Relaxed structures from a DFT study of Al on C's site at the 90° Shockley partial in C (Fd-3m)

They can include metastable forms and reference structures, such as a clean host or a free molecule. Learned potentials proposed many of the starting structures, and made any amorphous part.

The defect in the dipole's cell (AlC575, charge -1), relaxed in r2SCAN:
576
Lattice="12.3639 -12.4029 0.0097 13.8274 12.4029 -0.0127 0 0 10.0687" pbc="T T T"
C 12.931 -10.568 0.016
C 14.34 -10.036 0.017
C 9.922 -8.518 0.012
C 14.28 -8.492 0.012
C 11.369 -7.989 0.012
C 15.702 -7.96 0.009
C 6.916 -6.468 0.009
C 11.345 -6.436 0.009
C 15.69 -6.434 0.008
C 12.802 -5.922 0.009
C 17.13 -5.929 0.003
C 12.822 -4.377 0.009
C 17.149 -4.411 0.009
C 14.288 -3.87 0.007
C 18.595 -3.93 0.021
C 5.4 -3.848 0.002
C 9.899 -3.841 0.005
C 18.637 -2.403 0.034
C 22.839 -2.444 0.004
C 9.961 -2.288 0.008
C 14.357 -2.327 0.006
C 2.361 -1.813 0.015
C 11.479 -1.789 0.007
C 15.828 -1.83 0
C 2.197 -0.246 0.033
C 11.629 -0.245 0.017
C 0.71 0.264 0.016
C 4.981 0.317 0.046
C 13.114 0.26 0.004
C 13.246 1.806 0.006
C 17.632 1.766 0.019
C 4.834 1.892 0.007
C 8.996 1.928 0.018
C 14.729 2.315 0.004
C 23.842 2.325 0.017
C 10.428 2.375 0.007
C 19.222 3.829 0.04
C 10.483 3.899 0.006
C 14.806 3.862 0.004
C 20.754 4.343 0.002
C 11.929 4.393 0.004
C 16.288 4.371 0.004
C 7.639 5.943 0
C 11.954 5.923 0.004
C 16.311 5.927 0.002
C 9.081 6.429 0.014
C 13.398 6.44 0.001
C 17.782 6.45 0.004
C 9.081 7.934 0.028
C 13.383 7.98 0
C 17.764 8.013 -0.003
C 10.509 8.448 0.003
C 14.821 8.507 -0.001
C 14.758 10.053 -0.002
C 11.864 10.533 -0.007
C 20.084 -1.974 0.14
C 8.774 0.446 0.174
C 19.081 2.29 0.182
C 20.42 -0.513 0.425
C 7.272 0.457 0.843
C 21.907 -0.466 1.096
C 6.946 1.943 1.139
C 7.662 -3.813 1.233
C 7.674 -2.233 1.203
C 9.264 -1.74 1.249
C 18.096 -0.32 1.234
C 15.287 0.244 1.245
C 8.325 2.473 1.249
C 5.482 4.458 1.232
C 10.769 -10.587 1.273
C 12.187 -10.051 1.277
C 12.113 -8.503 1.271
C 16.426 -8.469 1.262
C 9.15 -8.026 1.266
C 13.548 -7.98 1.27
C 9.13 -6.45 1.263
C 13.528 -6.438 1.268
C 17.843 -6.44 1.256
C 19.285 -5.96 1.268
C 6.176 -5.937 1.269
C 10.605 -5.925 1.267
C 14.973 -5.923 1.267
C 19.293 -4.462 1.281
C 10.62 -4.365 1.266
C 14.995 -4.389 1.266
C 6.169 -4.347 1.258
C 20.728 -3.986 1.323
C 12.105 -3.859 1.267
C 16.446 -3.892 1.266
C 16.507 -2.355 1.263
C 3.129 -2.319 1.275
C 12.172 -2.313 1.268
C 22.127 -1.963 1.265
C 17.957 -1.881 1.272
C 4.59 -1.76 1.282
C 13.662 -1.807 1.264
C 13.795 -0.263 1.258
C 4.437 -0.199 1.343
C 9.515 -0.191 1.312
C 24.749 0.242 1.25
C 2.893 0.293 1.304
C 10.972 0.281 1.284
C 11.097 1.83 1.27
C 15.419 1.79 1.268
C 2.716 1.856 1.269
C 21.542 2.222 1.253
C 12.558 2.328 1.267
C 16.919 2.281 1.273
C 4.102 2.404 1.26
C 17.009 3.846 1.267
C 21.492 3.814 1.254
C 12.63 3.87 1.264
C 8.345 3.958 1.259
C 9.783 4.422 1.264
C 14.094 4.381 1.262
C 18.51 4.371 1.284
C 9.8 5.931 1.27
C 14.121 5.926 1.261
C 18.521 5.939 1.272
C 11.237 6.434 1.265
C 15.581 6.445 1.26
C 11.228 7.957 1.265
C 15.563 7.997 1.258
C 12.651 8.489 1.259
C 17.018 8.531 1.258
C 12.595 10.029 1.254
C 14.005 10.566 1.256
C 13.859 12.137 1.256
C 20.729 -2.5 1.364
C 19.847 1.702 1.353
C 19.549 0.151 1.462
C 7.37 -0.159 2.317
C 22.494 0.192 2.442
C 6.206 2.47 2.436
C 12.934 -10.567 2.532
C 14.342 -10.034 2.535
C 9.907 -8.529 2.524
C 14.28 -8.492 2.529
C 11.363 -7.995 2.526
C 15.703 -7.967 2.525
C 6.917 -6.464 2.524
C 11.34 -6.442 2.525
C 15.689 -6.441 2.524
C 8.391 -5.924 2.518
C 12.8 -5.925 2.525
C 17.125 -5.938 2.519
C 12.821 -4.38 2.525
C 17.139 -4.427 2.525
C 8.396 -4.34 2.51
C 18.578 -3.963 2.53
C 14.287 -3.872 2.524
C 5.432 -3.816 2.522
C 9.892 -3.836 2.525
C 18.598 -2.478 2.54
C 22.831 -2.414 2.531
C 9.944 -2.278 2.53
C 14.355 -2.33 2.522
C 5.39 -2.219 2.514
C 2.352 -1.814 2.529
C 11.471 -1.786 2.532
C 15.819 -1.833 2.518
C 7.021 -1.698 2.45
C 15.943 -0.284 2.505
C 24.041 -0.296 2.483
C 2.191 -0.245 2.538
C 11.621 -0.244 2.547
C 17.401 0.188 2.477
C 0.715 0.265 2.522
C 13.115 0.261 2.532
C 17.635 1.739 2.542
C 13.244 1.806 2.527
C 22.336 1.758 2.492
C 4.81 1.942 2.526
C 8.963 1.877 2.517
C 14.726 2.313 2.523
C 23.802 2.318 2.507
C 10.412 2.351 2.525
C 10.474 3.888 2.523
C 14.806 3.862 2.521
C 6.202 3.966 2.473
C 20.753 4.347 2.521
C 11.925 4.387 2.522
C 16.291 4.372 2.521
C 7.632 4.452 2.511
C 11.951 5.92 2.522
C 16.314 5.933 2.519
C 7.639 5.951 2.523
C 9.084 6.43 2.536
C 13.396 6.439 2.519
C 17.789 6.463 2.521
C 13.381 7.98 2.517
C 17.774 8.033 2.516
C 10.504 8.46 2.529
C 14.818 8.506 2.516
C 14.754 10.052 2.513
C 11.854 10.543 2.509
C 8.822 0.316 2.553
C 19.247 2.228 2.604
C 19.255 3.82 2.552
C 9.083 7.931 2.552
C 19.981 -1.952 2.652
C 5.03 0.446 2.698
C 19.651 -0.461 2.941
C 6.521 0.453 3.376
C 18.145 -0.448 3.615
C 21.949 -0.319 3.74
C 6.849 1.932 3.671
C 10.743 -10.589 3.78
C 12.176 -10.053 3.786
C 12.108 -8.506 3.785
C 16.425 -8.463 3.788
C 9.159 -8.011 3.783
C 13.545 -7.982 3.786
C 9.136 -6.444 3.779
C 13.526 -6.44 3.785
C 17.845 -6.438 3.776
C 6.176 -5.938 3.783
C 10.606 -5.922 3.782
C 14.97 -5.927 3.783
C 19.286 -5.95 3.79
C 10.622 -4.365 3.782
C 14.991 -4.395 3.783
C 19.294 -4.447 3.799
C 6.168 -4.349 3.777
C 20.729 -3.962 3.823
C 12.106 -3.86 3.783
C 16.438 -3.902 3.782
C 7.658 -3.815 3.768
C 16.492 -2.377 3.781
C 3.119 -2.326 3.78
C 12.176 -2.315 3.784
C 7.666 -2.23 3.751
C 17.926 -1.931 3.771
C 22.095 -1.897 3.781
C 4.558 -1.76 3.778
C 13.665 -1.807 3.781
C 9.225 -1.741 3.809
C 13.8 -0.262 3.783
C 4.288 -0.191 3.84
C 15.285 0.243 3.77
C 24.736 0.245 3.753
C 2.844 0.288 3.806
C 10.922 0.287 3.818
C 11.086 1.83 3.789
C 15.426 1.789 3.779
C 2.713 1.86 3.786
C 12.553 2.326 3.782
C 16.944 2.287 3.777
C 21.583 2.291 3.785
C 4.103 2.42 3.786
C 8.29 2.393 3.76
C 17.015 3.846 3.778
C 21.523 3.848 3.777
C 8.328 3.921 3.769
C 12.628 3.87 3.78
C 9.774 4.404 3.781
C 14.093 4.381 3.777
C 18.518 4.356 3.788
C 5.485 4.455 3.753
C 9.794 5.921 3.787
C 14.119 5.926 3.776
C 18.525 5.935 3.778
C 11.235 6.429 3.78
C 15.579 6.446 3.775
C 11.226 7.955 3.779
C 15.561 7.996 3.773
C 12.649 8.49 3.775
C 17.013 8.531 3.772
C 12.593 10.034 3.77
C 14.006 10.568 3.77
C 13.861 12.138 3.761
C 20.719 -2.455 3.857
C 9.369 -0.196 3.858
C 20.12 1.728 3.85
C 20.497 0.177 3.987
C 6.428 -0.178 4.83
C 12.932 -10.567 5.046
C 14.341 -10.036 5.049
C 9.913 -8.523 5.043
C 14.281 -8.491 5.045
C 11.365 -7.991 5.044
C 15.703 -7.959 5.043
C 6.918 -6.462 5.043
C 11.341 -6.439 5.042
C 15.691 -6.433 5.042
C 8.394 -5.926 5.036
C 12.801 -5.923 5.043
C 17.131 -5.927 5.037
C 12.821 -4.378 5.043
C 17.149 -4.408 5.043
C 8.401 -4.349 5.026
C 14.287 -3.871 5.042
C 5.4 -3.845 5.036
C 9.898 -3.842 5.039
C 22.827 -2.423 5.036
C 5.342 -2.291 5.027
C 9.96 -2.288 5.042
C 14.357 -2.328 5.04
C 2.36 -1.812 5.049
C 11.478 -1.79 5.041
C 15.828 -1.832 5.034
C 6.797 -1.724 4.962
C 15.993 -0.289 5.004
C 24.089 -0.288 5.014
C 17.547 0.194 4.964
C 22.642 0.19 4.982
C 0.71 0.265 5.049
C 13.112 0.259 5.038
C 17.676 1.742 5.003
C 13.242 1.806 5.037
C 22.37 1.764 5.039
C 4.835 1.893 5.041
C 19.253 2.23 5.038
C 14.723 2.314 5.031
C 23.814 2.329 5.034
C 6.208 2.45 4.968
C 10.427 2.374 5.042
C 19.258 3.825 5.04
C 10.483 3.899 5.04
C 14.804 3.862 5.033
C 6.198 3.956 5.002
C 7.631 4.443 5.025
C 11.928 4.393 5.038
C 16.288 4.373 5.032
C 20.754 4.352 5.035
C 7.638 5.945 5.034
C 11.953 5.923 5.038
C 16.31 5.93 5.032
C 9.08 6.433 5.047
C 13.397 6.441 5.035
C 17.781 6.458 5.031
C 13.382 7.982 5.033
C 17.763 8.017 5.028
C 10.503 8.459 5.033
C 14.82 8.508 5.032
C 14.757 10.054 5.032
C 11.857 10.541 5.025
C 18.596 -3.925 5.055
C 18.634 -2.395 5.065
C 2.197 -0.245 5.066
C 11.628 -0.245 5.052
C 4.981 0.317 5.08
C 8.995 1.928 5.053
C 9.078 7.941 5.06
C 20.078 -1.935 5.153
C 8.774 0.446 5.209
C 20.407 -0.451 5.446
C 7.273 0.457 5.877
C 21.904 -0.447 6.129
C 7.674 -2.233 6.237
C 6.946 1.943 6.174
C 10.773 -10.585 6.294
C 12.189 -10.051 6.299
C 12.115 -8.503 6.301
C 16.426 -8.469 6.296
C 9.152 -8.024 6.301
C 13.548 -7.979 6.302
C 9.131 -6.448 6.297
C 13.529 -6.437 6.301
C 17.843 -6.439 6.29
C 19.285 -5.957 6.301
C 6.176 -5.934 6.3
C 10.605 -5.924 6.301
C 14.973 -5.923 6.3
C 19.292 -4.458 6.313
C 10.62 -4.364 6.3
C 14.995 -4.388 6.3
C 6.169 -4.346 6.292
C 20.725 -3.974 6.348
C 12.105 -3.859 6.302
C 16.446 -3.891 6.3
C 7.662 -3.813 6.267
C 16.507 -2.353 6.298
C 3.129 -2.319 6.309
C 12.173 -2.313 6.303
C 17.958 -1.879 6.307
C 22.12 -1.949 6.299
C 4.59 -1.76 6.317
C 13.663 -1.807 6.298
C 9.264 -1.74 6.284
C 13.797 -0.263 6.29
C 18.102 -0.318 6.271
C 9.515 -0.191 6.346
C 15.292 0.244 6.273
C 24.748 0.243 6.28
C 2.893 0.294 6.338
C 10.972 0.281 6.318
C 19.845 1.715 6.334
C 11.098 1.83 6.304
C 15.422 1.791 6.276
C 2.716 1.856 6.302
C 21.55 2.228 6.305
C 12.559 2.328 6.299
C 16.923 2.284 6.269
C 4.103 2.404 6.293
C 8.325 2.474 6.284
C 17.009 3.849 6.282
C 21.495 3.819 6.293
C 12.631 3.87 6.296
C 8.345 3.958 6.293
C 9.783 4.422 6.298
C 14.095 4.381 6.294
C 18.509 4.379 6.288
C 5.482 4.459 6.266
C 9.8 5.932 6.303
C 14.121 5.926 6.293
C 18.521 5.942 6.284
C 11.237 6.435 6.296
C 15.581 6.446 6.292
C 11.227 7.959 6.295
C 15.563 7.998 6.291
C 12.65 8.49 6.291
C 17.018 8.532 6.291
C 12.594 10.031 6.286
C 14.004 10.567 6.288
C 13.858 12.137 6.287
C 20.722 -2.479 6.386
C 4.437 -0.199 6.377
C 19.552 0.165 6.498
C 7.37 -0.16 7.351
C 8.396 -4.339 7.544
C 5.39 -2.22 7.549
C 7.02 -1.699 7.485
C 15.948 -0.279 7.538
C 24.045 -0.299 7.515
C 17.406 0.202 7.505
C 22.511 0.187 7.487
C 17.602 1.772 7.527
C 22.4 1.771 7.531
C 14.734 2.314 7.549
C 19.071 2.314 7.456
C 23.838 2.318 7.522
C 6.205 2.47 7.47
C 19.212 3.841 7.544
C 6.202 3.966 7.507
C 16.29 4.372 7.549
C 7.631 4.452 7.544
C 16.314 5.931 7.549
C 17.789 6.457 7.55
C 13.382 7.979 7.55
C 17.775 8.03 7.548
C 14.818 8.505 7.549
C 14.754 10.051 7.547
C 11.858 10.539 7.541
C 12.934 -10.568 7.563
C 14.342 -10.034 7.567
C 9.92 -8.521 7.555
C 14.28 -8.493 7.562
C 11.368 -7.991 7.558
C 15.702 -7.967 7.559
C 6.916 -6.467 7.558
C 11.345 -6.437 7.559
C 15.689 -6.441 7.558
C 8.394 -5.921 7.553
C 12.803 -5.923 7.559
C 17.124 -5.938 7.554
C 12.823 -4.378 7.559
C 17.139 -4.428 7.559
C 18.575 -3.965 7.565
C 14.288 -3.87 7.558
C 5.432 -3.818 7.556
C 9.893 -3.835 7.559
C 18.597 -2.481 7.574
C 22.837 -2.425 7.56
C 9.944 -2.278 7.564
C 14.357 -2.328 7.556
C 2.352 -1.815 7.562
C 11.472 -1.785 7.566
C 15.822 -1.829 7.553
C 2.191 -0.245 7.572
C 11.622 -0.243 7.581
C 0.715 0.264 7.555
C 8.822 0.316 7.588
C 13.118 0.262 7.565
C 13.25 1.807 7.557
C 4.809 1.942 7.56
C 8.964 1.877 7.552
C 10.413 2.352 7.559
C 10.475 3.888 7.556
C 14.808 3.862 7.551
C 20.753 4.344 7.551
C 11.926 4.387 7.555
C 11.951 5.92 7.554
C 7.639 5.951 7.556
C 9.083 6.431 7.566
C 13.397 6.438 7.552
C 9.082 7.934 7.58
C 10.506 8.455 7.555
C 19.98 -1.971 7.675
C 5.03 0.445 7.732
C 19.683 -0.485 7.995
C 6.52 0.453 8.41
C 18.156 -0.431 8.654
C 6.849 1.932 8.705
C 10.761 -10.592 8.814
C 12.182 -10.054 8.821
C 12.111 -8.505 8.82
C 16.424 -8.464 8.823
C 9.177 -7.979 8.817
C 13.546 -7.982 8.821
C 9.15 -6.429 8.813
C 13.527 -6.439 8.819
C 17.844 -6.44 8.81
C 19.286 -5.952 8.824
C 6.175 -5.944 8.817
C 10.613 -5.912 8.817
C 14.971 -5.926 8.818
C 19.294 -4.451 8.833
C 6.168 -4.353 8.812
C 10.627 -4.36 8.816
C 14.992 -4.394 8.818
C 12.109 -3.856 8.817
C 16.439 -3.901 8.817
C 7.657 -3.816 8.803
C 16.496 -2.373 8.817
C 3.119 -2.329 8.815
C 12.178 -2.313 8.819
C 7.666 -2.231 8.785
C 17.932 -1.923 8.807
C 22.124 -1.936 8.815
C 4.558 -1.762 8.813
C 13.667 -1.805 8.816
C 9.225 -1.741 8.843
C 21.988 -0.385 8.785
C 13.802 -0.26 8.817
C 15.287 0.247 8.804
C 24.743 0.241 8.789
C 2.843 0.287 8.84
C 11.089 1.83 8.823
C 15.428 1.794 8.813
C 2.711 1.859 8.82
C 12.558 2.326 8.816
C 16.931 2.298 8.811
C 21.783 2.345 8.8
C 4.102 2.419 8.821
C 8.29 2.392 8.794
C 8.328 3.921 8.802
C 12.63 3.87 8.814
C 17.006 3.85 8.813
C 21.568 3.86 8.806
C 9.774 4.404 8.814
C 14.095 4.379 8.811
C 18.501 4.357 8.821
C 5.485 4.455 8.787
C 9.794 5.922 8.819
C 14.121 5.924 8.811
C 18.521 5.93 8.814
C 11.236 6.428 8.813
C 15.58 6.443 8.81
C 11.228 7.95 8.812
C 15.562 7.994 8.807
C 12.651 8.487 8.808
C 17.014 8.526 8.806
C 12.597 10.03 8.804
C 14.008 10.566 8.804
C 13.863 12.136 8.795
C 20.731 -3.971 8.856
C 20.729 -2.474 8.89
C 4.288 -0.192 8.874
C 9.369 -0.196 8.892
C 10.923 0.288 8.853
Al 20.08 1.709 8.855
C 20.596 -0.012 9.063
C 6.428 -0.178 9.864
C 6.796 -1.725 9.996
C 15.991 -0.286 10.041
C 17.535 0.206 10.011
C 22.659 0.172 10.017
C 6.207 2.45 10.002
C 6.198 3.955 10.036
C 8.395 -5.926 10.07
C 8.4 -4.349 10.061
C 5.342 -2.292 10.062
C 24.099 -0.296 10.054
C 22.421 1.765 10.062
C 7.631 4.442 10.059
